Simulation summary

Formula & System & Functional & Remark & Result \\
\hline
wurtzite Al$_{0.67}$Sc$_{0.33}$N with 12.5% Y on the cation sublattice & zero stress, one Al$_{26}$Sc$_{16}$Y$_{6}$N$_{48}$ special quasirandom structure (SQS), single-domain & r²SCAN+rVV10 & not checked against measurements & elastic stiffness coefficient c11 (Voigt notation) 265 GPa; elastic stiffness coefficient c12 (Voigt notation) 151 GPa; elastic stiffness coefficient c13 (Voigt notation) 130 GPa; elastic stiffness coefficient c33 (Voigt notation) 182 GPa; elastic stiffness coefficient c44 (Voigt notation) 98 GPa \\
Mg/V co-substituted wurtzite AlN with cation-site fractions of 4.17% Mg and 2.08% V & zero stress, one Al$_{45}$Mg$_{2}$VN$_{48}$ special quasirandom structure (SQS), single-domain & DFT (PBEsol) & not checked against measurements & elastic stiffness coefficient c11 (Voigt notation) 362 GPa; elastic stiffness coefficient c12 (Voigt notation) 135 GPa; elastic stiffness coefficient c13 (Voigt notation) 108 GPa; elastic stiffness coefficient c33 (Voigt notation) 329 GPa; elastic stiffness coefficient c44 (Voigt notation) 106 GPa \\
ZrO$_{2}$ (polar orthorhombic Pca2₁) doped with Cd on 6.25% of the cation sublattice and charge-balanced by vacancies on 3.12% of O sites & σ = 0, Zr$_{30}$Cd$_{2}$O$_{62}$ SQS (one configuration), monodomain, direction 1 = longest axis, direction 3 = +P defined from the fluorite structure & DFT (PBEsol) & not checked against measurements & elastic stiffness coefficient c11 (Voigt notation) 332 GPa; elastic stiffness coefficient c22 (Voigt notation) 340 GPa; elastic stiffness coefficient c33 (Voigt notation) 344 GPa; elastic stiffness coefficient c23 (Voigt notation) 123 GPa; elastic stiffness coefficient c13 (Voigt notation) 114 GPa; elastic stiffness coefficient c12 (Voigt notation) 138 GPa \\
wurtzite AlN with Gd on 33.3% of the cation sites & stress-free, one quasi-random Al32Gd16N48 cell, single domain & r²SCAN+rVV10 & not checked against measurements & elastic stiffness coefficient c11 (Voigt notation) 245 GPa; elastic stiffness coefficient c12 (Voigt notation) 127 GPa; elastic stiffness coefficient c13 (Voigt notation) 119 GPa; elastic stiffness coefficient c33 (Voigt notation) 238 GPa; elastic stiffness coefficient c44 (Voigt notation) 67 GPa \\
Mg/Si co-substituted wurtzite GaN with cation-site fractions of 16.7% Mg and 16.7% Si & (0001) film, +2% biaxial strain, one Ga$_{32}$Mg$_{8}$Si$_{8}$N$_{48}$ SQS, single-domain & DFT (r2SCAN) & not checked against measurements & elastic stiffness coefficient c11 (Voigt notation) 304 GPa; elastic stiffness coefficient c12 (Voigt notation) 97 GPa; elastic stiffness coefficient c13 (Voigt notation) 90 GPa; elastic stiffness coefficient c33 (Voigt notation) 317 GPa; elastic stiffness coefficient c44 (Voigt notation) 99 GPa \\
Hf$_{0.5}$Zr$_{0.5}$O$_{2}$ (polar orthorhombic Pca2₁) doped with Gd on 12.5% of the cation sublattice and charge-balanced by vacancies on 3.12% of O sites & (111) film, +2% biaxial strain, Hf$_{14}$Zr$_{14}$Gd$_{4}$O$_{62}$ SQS cell, single domain, axis 1 = long axis, axis 3 ∥ P (fluorite reference) & DFT (r2SCAN) & not checked against measurements; the polar phase is strongly distorted & elastic stiffness coefficient c11 (Voigt notation) 220 GPa; elastic stiffness coefficient c22 (Voigt notation) 347 GPa; elastic stiffness coefficient c33 (Voigt notation) 356 GPa; elastic stiffness coefficient c23 (Voigt notation) 111 GPa; elastic stiffness coefficient c13 (Voigt notation) 62 GPa; elastic stiffness coefficient c12 (Voigt notation) 83 GPa \\
w-Al$_{0.67}$Sc$_{0.33}$N with 2.08% of the anion sites occupied by C and 2.08% by O & zero stress, one Al$_{32}$Sc$_{16}$CN$_{46}$O special quasirandom structure (SQS), single-domain & DFT (r2SCAN) & not checked against measurements & elastic stiffness coefficient c11 (Voigt notation) 312 GPa; elastic stiffness coefficient c12 (Voigt notation) 149 GPa; elastic stiffness coefficient c13 (Voigt notation) 129 GPa; elastic stiffness coefficient c33 (Voigt notation) 213 GPa; elastic stiffness coefficient c44 (Voigt notation) 104 GPa \\
wurtzite AlN with 16.7% Sc on the cation sublattice & (0001) film, -1% biaxial strain, one Al$_{40}$Sc$_{8}$N$_{48}$ SQS, single-domain & DFT (PBEsol) & not checked against measurements & elastic stiffness coefficient c11 (Voigt notation) 342 GPa; elastic stiffness coefficient c12 (Voigt notation) 153 GPa; elastic stiffness coefficient c13 (Voigt notation) 126 GPa; elastic stiffness coefficient c33 (Voigt notation) 288 GPa; elastic stiffness coefficient c44 (Voigt notation) 96 GPa \\
wurtzite AlN with Zn on 8.33% of the cation sites and Si on 8.33% of the cation sites & stress-free, one quasi-random Al40Zn4Si4N48 cell, single domain & r²SCAN+rVV10 & not checked against measurements & elastic stiffness coefficient c11 (Voigt notation) 396 GPa; elastic stiffness coefficient c12 (Voigt notation) 139 GPa; elastic stiffness coefficient c13 (Voigt notation) 108 GPa; elastic stiffness coefficient c33 (Voigt notation) 381 GPa; elastic stiffness coefficient c44 (Voigt notation) 116 GPa \\
polar orthorhombic ZrO$_{2}$ (space group Pca2_1) with 6.25% of the cations replaced by La and 6.25% by Nb & (001) film, +2% biaxial strain, Zr$_{28}$La$_{2}$Nb$_{2}$O$_{64}$ SQS cell, single domain, axis 1 = long axis, axis 3 ∥ P (fluorite reference) & r²SCAN+rVV10 & not checked against measurements & elastic stiffness coefficient c11 (Voigt notation) 177 GPa; elastic stiffness coefficient c22 (Voigt notation) 330 GPa; elastic stiffness coefficient c33 (Voigt notation) 322 GPa; elastic stiffness coefficient c23 (Voigt notation) 101 GPa; elastic stiffness coefficient c13 (Voigt notation) 48 GPa; elastic stiffness coefficient c12 (Voigt notation) 45 GPa \\
wurtzite ZnO with 8.33% Cd on the cation sublattice & zero stress, one Zn$_{44}$Cd$_{4}$O$_{48}$ special quasirandom structure (SQS), single-domain & hybrid DFT (HSE06) & not checked against measurements & elastic stiffness coefficient c11 (Voigt notation) 204 GPa; elastic stiffness coefficient c12 (Voigt notation) 118 GPa; elastic stiffness coefficient c13 (Voigt notation) 103 GPa; elastic stiffness coefficient c33 (Voigt notation) 207 GPa; elastic stiffness coefficient c44 (Voigt notation) 40 GPa \\
wurtzite GaN with Zn on 6.25% of the cation sites and compensating vacancies on 2.08% of the N sites & zero stress, one Ga$_{45}$Zn$_{3}$N$_{47}$ special quasirandom structure (SQS), single-domain & hybrid DFT (HSE06) & not checked against measurements & elastic stiffness coefficient c11 (Voigt notation) 338 GPa; elastic stiffness coefficient c12 (Voigt notation) 128 GPa; elastic stiffness coefficient c13 (Voigt notation) 93 GPa; elastic stiffness coefficient c33 (Voigt notation) 372 GPa; elastic stiffness coefficient c44 (Voigt notation) 91 GPa \\
polar o-phase (Pca21) Hf$_{0.75}$Zr$_{0.25}$O$_{2}$ containing uncompensated O vacancies at a site concentration of 4.69% & σ = 0, Hf$_{24}$Zr$_{8}$O$_{61}$ SQS (one configuration), monodomain, direction 1 = longest axis, direction 3 = +P defined from the fluorite structure & r²SCAN+rVV10 & not checked against measurements & elastic stiffness coefficient c11 (Voigt notation) 385 GPa; elastic stiffness coefficient c22 (Voigt notation) 390 GPa; elastic stiffness coefficient c33 (Voigt notation) 364 GPa; elastic stiffness coefficient c23 (Voigt notation) 127 GPa; elastic stiffness coefficient c13 (Voigt notation) 116 GPa; elastic stiffness coefficient c12 (Voigt notation) 154 GPa \\
w-Al$_{0.67}$Sc$_{0.33}$N with 12.5% Ti and 4.17% compensating vacancies on the cation sublattice & zero stress, one Al$_{24}$Sc$_{16}$Ti$_{6}$N$_{48}$ special quasirandom structure (SQS), single-domain & r²SCAN+rVV10 & not checked against measurements & elastic stiffness coefficient c11 (Voigt notation) 277 GPa; elastic stiffness coefficient c12 (Voigt notation) 157 GPa; elastic stiffness coefficient c13 (Voigt notation) 134 GPa; elastic stiffness coefficient c33 (Voigt notation) 141 GPa; elastic stiffness coefficient c44 (Voigt notation) 113 GPa \\
wurtzite GaN with Sc on 8.33% of the cation sites & (0001) film at -1% biaxial strain, one quasi-random Ga44Sc4N48 cell, single domain & r²SCAN+rVV10 & not checked against measurements & elastic stiffness coefficient c11 (Voigt notation) 354 GPa; elastic stiffness coefficient c12 (Voigt notation) 152 GPa; elastic stiffness coefficient c13 (Voigt notation) 113 GPa; elastic stiffness coefficient c33 (Voigt notation) 376 GPa; elastic stiffness coefficient c44 (Voigt notation) 87 GPa \\
wurtzite GaN with 16.7% Sc on the cation sublattice & (0001) film, -3% biaxial strain, one Ga$_{40}$Sc$_{8}$N$_{48}$ SQS, single-domain & DFT (r2SCAN) & not checked against measurements & elastic stiffness coefficient c11 (Voigt notation) 353 GPa; elastic stiffness coefficient c12 (Voigt notation) 169 GPa; elastic stiffness coefficient c13 (Voigt notation) 125 GPa; elastic stiffness coefficient c33 (Voigt notation) 378 GPa; elastic stiffness coefficient c44 (Voigt notation) 73 GPa \\
Mg/W co-substituted wurtzite AlN with cation-site fractions of 6.25% Mg and 2.08% W & zero stress, one Al$_{44}$Mg$_{3}$WN$_{48}$ special quasirandom structure (SQS), single-domain & hybrid DFT (HSE06) & not checked against measurements & elastic stiffness coefficient c11 (Voigt notation) 381 GPa; elastic stiffness coefficient c12 (Voigt notation) 138 GPa; elastic stiffness coefficient c13 (Voigt notation) 109 GPa; elastic stiffness coefficient c33 (Voigt notation) 333 GPa; elastic stiffness coefficient c44 (Voigt notation) 116 GPa \\
Pca21-phase ZrO$_{2}$ with V on 12.5% and vacancies on 3.12% of the cation sites, the vacancies compensating the dopant charge & σ = 0, Zr$_{27}$V$_{4}$O$_{64}$ SQS (one configuration), monodomain, direction 1 = longest axis, direction 3 = +P defined from the fluorite structure & r²SCAN+rVV10 & not checked against measurements & elastic stiffness coefficient c11 (Voigt notation) 264 GPa; elastic stiffness coefficient c22 (Voigt notation) 324 GPa; elastic stiffness coefficient c33 (Voigt notation) 333 GPa; elastic stiffness coefficient c23 (Voigt notation) 123 GPa; elastic stiffness coefficient c13 (Voigt notation) 85 GPa; elastic stiffness coefficient c12 (Voigt notation) 115 GPa \\
Li/Ta co-substituted wurtzite AlN with cation-site fractions of 8.33% Li and 8.33% Ta & zero stress, one Al$_{40}$Li$_{4}$Ta$_{4}$N$_{48}$ special quasirandom structure (SQS), single-domain & DFT (PBEsol) & not checked against measurements & elastic stiffness coefficient c11 (Voigt notation) 316 GPa; elastic stiffness coefficient c12 (Voigt notation) 133 GPa; elastic stiffness coefficient c13 (Voigt notation) 109 GPa; elastic stiffness coefficient c33 (Voigt notation) 215 GPa; elastic stiffness coefficient c44 (Voigt notation) 97 GPa \\
wurtzite AlN with 33.3% Lu on the cation sublattice & zero stress, one Al$_{32}$Lu$_{16}$N$_{48}$ special quasirandom structure (SQS), single-domain & DFT (PBEsol) & not checked against measurements & elastic stiffness coefficient c11 (Voigt notation) 269 GPa; elastic stiffness coefficient c12 (Voigt notation) 136 GPa; elastic stiffness coefficient c13 (Voigt notation) 125 GPa; elastic stiffness coefficient c33 (Voigt notation) 209 GPa; elastic stiffness coefficient c44 (Voigt notation) 84 GPa \\
w-GaN:(Zn,O) with Zn substituting 4.17% of cations and O substituting 4.17% of anions & zero stress, one Ga$_{46}$Zn$_{2}$N$_{46}$O$_{2}$ special quasirandom structure (SQS), single-domain & r²SCAN+rVV10 & not checked against measurements & elastic stiffness coefficient c11 (Voigt notation) 354 GPa; elastic stiffness coefficient c12 (Voigt notation) 135 GPa; elastic stiffness coefficient c13 (Voigt notation) 99 GPa; elastic stiffness coefficient c33 (Voigt notation) 393 GPa; elastic stiffness coefficient c44 (Voigt notation) 93 GPa \\
polar orthorhombic (Pca21) HfO2 with Nd on 6.25% of the cation sites and compensating vacancies on 1.56% of the O sites & stress-free, one quasi-random Hf30Nd2O63 cell, single domain, axis 1 the long one and 3 along the polarization as counted from fluorite & DFT (r2SCAN) & not checked against measurements & elastic stiffness coefficient c11 (Voigt notation) 352 GPa; elastic stiffness coefficient c22 (Voigt notation) 383 GPa; elastic stiffness coefficient c33 (Voigt notation) 382 GPa; elastic stiffness coefficient c23 (Voigt notation) 125 GPa; elastic stiffness coefficient c13 (Voigt notation) 105 GPa; elastic stiffness coefficient c12 (Voigt notation) 136 GPa \\
wurtzite GaN with In on 16.7% of the cation sites & stress-free, one quasi-random Ga40In8N48 cell, single domain & hybrid DFT (HSE06) & not checked against measurements & elastic stiffness coefficient c11 (Voigt notation) 336 GPa; elastic stiffness coefficient c12 (Voigt notation) 129 GPa; elastic stiffness coefficient c13 (Voigt notation) 98 GPa; elastic stiffness coefficient c33 (Voigt notation) 363 GPa; elastic stiffness coefficient c44 (Voigt notation) 90 GPa \\
wurtzite AlN with 12.5% Sc on the cation sublattice & zero stress, one Al$_{42}$Sc$_{6}$N$_{48}$ special quasirandom structure (SQS), single-domain & DFT-LDA & - & elastic stiffness coefficient c11 (Voigt notation) 356 GPa; elastic stiffness coefficient c12 (Voigt notation) 149 GPa; elastic stiffness coefficient c13 (Voigt notation) 128 GPa; elastic stiffness coefficient c33 (Voigt notation) 293 GPa; elastic stiffness coefficient c44 (Voigt notation) 107 GPa \\
Mg/Mo co-substituted wurtzite GaN with cation-site fractions of 6.25% Mg and 2.08% Mo & zero stress, one Ga$_{44}$Mg$_{3}$MoN$_{48}$ special quasirandom structure (SQS), single-domain & DFT (r2SCAN) & not checked against measurements & elastic stiffness coefficient c11 (Voigt notation) 339 GPa; elastic stiffness coefficient c12 (Voigt notation) 128 GPa; elastic stiffness coefficient c13 (Voigt notation) 94 GPa; elastic stiffness coefficient c33 (Voigt notation) 359 GPa; elastic stiffness coefficient c44 (Voigt notation) 91 GPa \\
polar orthorhombic (Pca21) Hf0.5Zr0.5O2 with Y on 12.5% of the cation sites and W on 6.25% of the cation sites & stress-free, one quasi-random Hf13Zr13Y4W2O64 cell, single domain, axis 1 the long one and 3 along the polarization as counted from fluorite & DFT-LDA & not checked against measurements & elastic stiffness coefficient c11 (Voigt notation) 359 GPa; elastic stiffness coefficient c22 (Voigt notation) 372 GPa; elastic stiffness coefficient c33 (Voigt notation) 360 GPa; elastic stiffness coefficient c23 (Voigt notation) 128 GPa; elastic stiffness coefficient c13 (Voigt notation) 117 GPa; elastic stiffness coefficient c12 (Voigt notation) 146 GPa \\
wurtzite Al0.83Sc0.17N with Lu on 8.33% of the cation sites & stress-free, one quasi-random Al36Sc8Lu4N48 cell, single domain & DFT-LDA & not checked against measurements & elastic stiffness coefficient c11 (Voigt notation) 316 GPa; elastic stiffness coefficient c12 (Voigt notation) 155 GPa; elastic stiffness coefficient c13 (Voigt notation) 135 GPa; elastic stiffness coefficient c33 (Voigt notation) 233 GPa; elastic stiffness coefficient c44 (Voigt notation) 100 GPa \\
w-Zn$_{0.67}$Mg$_{0.33}$O with 4.17% Sn and 4.17% compensating vacancies on the cation sublattice & zero stress, one Zn$_{28}$Mg$_{16}$Sn$_{2}$O$_{48}$ special quasirandom structure (SQS), single-domain & DFT-LDA & not checked against measurements & elastic stiffness coefficient c11 (Voigt notation) 188 GPa; elastic stiffness coefficient c12 (Voigt notation) 116 GPa; elastic stiffness coefficient c13 (Voigt notation) 99 GPa; elastic stiffness coefficient c33 (Voigt notation) 128 GPa; elastic stiffness coefficient c44 (Voigt notation) 44 GPa \\
wurtzite GaN with 33.3% Y on the cation sublattice & (0001) film, -3% biaxial strain, one Ga$_{32}$Y$_{16}$N$_{48}$ SQS, single-domain & DFT-LDA & not checked against measurements & elastic stiffness coefficient c11 (Voigt notation) 233 GPa; elastic stiffness coefficient c12 (Voigt notation) 131 GPa; elastic stiffness coefficient c13 (Voigt notation) 131 GPa; elastic stiffness coefficient c33 (Voigt notation) 270 GPa; elastic stiffness coefficient c44 (Voigt notation) 39 GPa \\
Pca2₁ ZrO$_{2}$ with 12.5% Ce on the cation sites & (001) film, -2% biaxial strain, Zr$_{28}$Ce$_{4}$O$_{64}$ SQS cell, single domain, axis 1 = long axis, axis 3 ∥ P (fluorite reference) & DFT-LDA & not checked against measurements & elastic stiffness coefficient c11 (Voigt notation) 422 GPa; elastic stiffness coefficient c22 (Voigt notation) 396 GPa; elastic stiffness coefficient c33 (Voigt notation) 422 GPa; elastic stiffness coefficient c23 (Voigt notation) 162 GPa; elastic stiffness coefficient c13 (Voigt notation) 162 GPa; elastic stiffness coefficient c12 (Voigt notation) 202 GPa \\
Al-doped polar orthorhombic (Pca2_1) ZrO$_{2}$ with Al on 6.25% of cation sites, compensating vacancies on 1.56% and uncompensated vacancies on 3.12% of the O sites & σ = 0, Zr$_{30}$Al$_{2}$O$_{61}$ SQS (one configuration), monodomain, direction 1 = longest axis, direction 3 = +P defined from the fluorite structure & r²SCAN+rVV10 & not checked against measurements & elastic stiffness coefficient c11 (Voigt notation) 340 GPa; elastic stiffness coefficient c22 (Voigt notation) 370 GPa; elastic stiffness coefficient c33 (Voigt notation) 365 GPa; elastic stiffness coefficient c23 (Voigt notation) 129 GPa; elastic stiffness coefficient c13 (Voigt notation) 111 GPa; elastic stiffness coefficient c12 (Voigt notation) 140 GPa \\
Ca/Hf co-substituted wurtzite GaN with cation-site fractions of 8.33% Ca and 8.33% Hf & zero stress, one Ga$_{40}$Ca$_{4}$Hf$_{4}$N$_{48}$ special quasirandom structure (SQS), single-domain & DFT-LDA & not checked against measurements & elastic stiffness coefficient c11 (Voigt notation) 301 GPa; elastic stiffness coefficient c12 (Voigt notation) 137 GPa; elastic stiffness coefficient c13 (Voigt notation) 113 GPa; elastic stiffness coefficient c33 (Voigt notation) 301 GPa; elastic stiffness coefficient c44 (Voigt notation) 79 GPa \\